Simulation summary

## Fe3Si2O5(OH)4 (P31m)
r²SCAN+U results
volumetric mass density: 3.31 g/cm^3
energy above the convex hull of competing phases: -6 meV per atom
lab value: density = 3.15 g/cm³ (greenalite, calculated from X-ray cell)

## P₂SeSBr₄ (P1, triclinic)
r²SCAN+D4 results
volumetric mass density: 3.13 g/cm^3
energy above the convex hull of competing phases: 19 meV per atom

## Cu2Be3Se4 (P-4m2)
DFT-r2SCAN results
volumetric mass density: 5.16 g/cm^3
energy above the convex hull of competing phases: 107 meV per atom
cohesive energy: 3.83 eV atom⁻¹

## RaNd₂FeO₅ (I4/mcm, tetragonal)
r²SCAN+U results
volumetric mass density: 7.86 g/cm^3
energy above the convex hull of competing phases: 16 meV per atom

## CrCl₂ (Immm, orthorhombic)
r²SCAN+rVV10 results
volumetric mass density: 2.81 g/cm^3
energy above the convex hull of competing phases: 62 meV per atom
cohesive energy: 3.51 eV atom⁻¹
lab value: CrCl2 (Pnnm): density = 2.88 g/cm³ (298 K), cohesive energy = 3.58 eV per atom (heats of formation)

## Ta₅OsB₄ (P4/mnc, tetragonal)
DFT-PBE results
volumetric mass density: 15.37 g/cm^3
energy above the convex hull of competing phases: 50 meV per atom
cohesive energy: 8.07 eV atom⁻¹
total DOS at the Fermi energy: 0.48 per eV per atom

## PaIrGe (Pnma, orthorhombic)
DFT-r2SCAN results
volumetric mass density: 14.37 g/cm^3
energy above the convex hull of competing phases: -117 meV per atom
cohesive energy: 6.70 eV atom⁻¹
total DOS at the Fermi energy: 0.29 per eV per atom

## BaPb₂TeO₈ (C2/m, monoclinic)
DFT-r2SCAN results
volumetric mass density: 6.56 g/cm^3
energy above the convex hull of competing phases: 128 meV per atom
cohesive energy: 4.07 eV atom⁻¹

## layered LiCoO2 (R-3m)
r²SCAN+rVV10 results
volumetric mass density: 5.17 g/cm^3
energy above the convex hull of competing phases: -54 meV per atom
cohesive energy: 4.87 eV atom⁻¹
lab value: density = 5.05 g/cm³ (layered rhombohedral)

## Th₅Ir₂In₄ (Pbam, orthorhombic)
DFT-r2SCAN results
volumetric mass density: 11.45 g/cm^3
cohesive energy: 5.56 eV atom⁻¹
total DOS at the Fermi energy: 0.575 per eV per atom

## AuTe2Br (Cmcm)
r²SCAN+D4 results
volumetric mass density: 7.15 g/cm^3
energy above the convex hull of competing phases: 106 meV per atom

## CsScI₃ (P6₃/mmc, hexagonal)
r²SCAN+rVV10 results
volumetric mass density: 4.66 g/cm^3
energy above the convex hull of competing phases: -13 meV per atom